According to r2SCAN+rVV10, PdTi5 (#65) has a computed band gap of 0.0 eV.